First-principles data

r²SCAN predicts that Li6BeSi2 (space group P-6m2) has a volume per atom of 13.4 Å3/atom.